Formula  Symmetry  Case  Theory  Result
La  -  (0001)-oriented slab, about 15 Å thick, with Ce for the outermost La  PBEsol  work function 3.27 eV
Au2Ag7  P-62m  -  PET-OMat-S (machine-learned potential)  ΔHf -0.02 eV/atom